First-principles data

crystal & case & theory & remark & result \\
\hline
GeSe$_2$ in non-crystalline form & one HF molecule & transition-state theory on r2SCAN on r2SCAN+rVV10 geometries & not checked against measurements; a learned potential made the glass; uncertain by an order of magnitude or more; a real film may be far more permeable; in some cells a lower path may be missing, or what the saddle joins is unconfirmed, or the top is approximate, as no saddle converged & 5-cell median of log₁₀ permeability at 200 °C in the dilute limit, with permeability in mol·m/(m²·s·Pa) -16.3; 5-cell median of log₁₀ permeability at 400 °C in the dilute limit, with permeability in mol·m/(m²·s·Pa) -15.9 \\
amorphous MgAl2O4 & one Ar atom, at one cell's bottleneck, in a ring of 4 Al, 1 Mg and 5 O atoms, centred 1.36 Å from the nearest atom of the undisturbed glass, closest contact Ar to O 2.37 Å & transition-state theory on r2SCAN+rVV10 & not checked against measurements; a learned potential made the glass; bonds of the glass change; a lower path may be missing; uncertain by an order of magnitude or more; a real film may be far more permeable & log₁₀ gas permeability in mol·m/(m²·s·Pa), that cell, dilute limit, 25 °C -97.4; log₁₀ gas permeability in mol·m/(m²·s·Pa), that cell, dilute limit, 200 °C -66.8; log₁₀ gas permeability in mol·m/(m²·s·Pa), that cell, dilute limit, 400 °C -51.2 \\
amorphous SnO2 & one Ne atom & transition-state theory on rev-vdW-DF2 on r2SCAN+rVV10 geometries & not checked against measurements; a learned potential made the glass; uncertain by an order of magnitude or more; a real film may be far more permeable & 5-cell median of log₁₀ permeability at 25 °C in the dilute limit, with permeability in mol·m/(m²·s·Pa) -64.2; 5-cell median of log₁₀ permeability at 200 °C in the dilute limit, with permeability in mol·m/(m²·s·Pa) -45.6; 5-cell median of log₁₀ permeability at 400 °C in the dilute limit, with permeability in mol·m/(m²·s·Pa) -36.2 \\
amorphous TiSi2O6 & one NH3 molecule & transition-state theory on r2SCAN on r2SCAN+rVV10 geometries & not checked against measurements; a learned potential made the glass; uncertain by an order of magnitude or more; a real film may be far more permeable; in some cells one of the path's saddles is unconfirmed, so the barrier may be too low, or a lower path may be missing, or counted from a lower form of the glass & 5-cell median of log₁₀ permeability at 200 °C in the dilute limit, with permeability in mol·m/(m²·s·Pa) -23.1; 5-cell median of log₁₀ permeability at 400 °C in the dilute limit, with permeability in mol·m/(m²·s·Pa) -20.9; 5-cell median of log₁₀ permeability at 900 °C in the dilute limit, with permeability in mol·m/(m²·s·Pa) -18.6 \\
Ta$_3$N$_5$ in non-crystalline form & one He atom & transition-state theory on rev-vdW-DF2 on r2SCAN+rVV10 geometries & not checked against measurements; a learned potential made the glass; uncertain by an order of magnitude or more; a real film may be far more permeable & 5-cell median of log₁₀ permeability at 25 °C in the dilute limit, with permeability in mol·m/(m²·s·Pa) -46.1; 5-cell median of log₁₀ permeability at 200 °C in the dilute limit, with permeability in mol·m/(m²·s·Pa) -34.1; 5-cell median of log₁₀ permeability at 400 °C in the dilute limit, with permeability in mol·m/(m²·s·Pa) -28.1 \\
amorphous GeS2 & one CO2 molecule, at one cell's bottleneck, centred 2.67 Å from the nearest atom of the undisturbed glass, closest contact C to S 2.88 Å & transition-state theory on r2SCAN+rVV10 & not checked against measurements; a learned potential made the glass; uncertain by an order of magnitude or more; a real film may be far more permeable & log₁₀ gas permeability in mol·m/(m²·s·Pa), that cell, dilute limit, 200 °C -18.9; log₁₀ gas permeability in mol·m/(m²·s·Pa), that cell, dilute limit, 400 °C -17.8 \\
CaMgSi$_2$O$_6$ in non-crystalline form & one triplet O2 molecule, at one cell's bottleneck, in a ring of 1 Ca, 5 Si and 6 O atoms, centred 1.24 Å from the nearest atom of the undisturbed glass, closest contact O to Ca 2.34 Å & transition-state theory on r2SCAN+rVV10 & not checked against measurements; a learned potential made the glass; bonds of the glass change; the search can miss sites where the gas takes an electron or reacts; a lower path may be missing; uncertain by an order of magnitude or more; a real film may be far more permeable & log₁₀ gas permeability in mol·m/(m²·s·Pa), that cell, dilute limit, 25 °C -55.8; log₁₀ gas permeability in mol·m/(m²·s·Pa), that cell, dilute limit, 200 °C -41.0; log₁₀ gas permeability in mol·m/(m²·s·Pa), that cell, dilute limit, 400 °C -33.5; log₁₀ gas permeability in mol·m/(m²·s·Pa), that cell, dilute limit, 900 °C -25.8 \\
hydrogenated amorphous silicon carbonitride (SiCN:H) with 21% H (modelled as Si46N32C26H28) & one Xe atom, at one cell's bottleneck, in a ring of 11 Si, 4 C and 7 N atoms, centred 1.66 Å from the nearest atom of the undisturbed glass, closest contact Xe to H 2.37 Å & transition-state theory on r2SCAN+rVV10 & not checked against measurements; the glass is a bond-switching model; counted from a lower form of the glass; uncertain by an order of magnitude or more; a real film may be far more permeable & log₁₀ gas permeability in mol·m/(m²·s·Pa), that cell, dilute limit, 25 °C -81.2; log₁₀ gas permeability in mol·m/(m²·s·Pa), that cell, dilute limit, 200 °C -56.6; log₁₀ gas permeability in mol·m/(m²·s·Pa), that cell, dilute limit, 400 °C -44.2 \\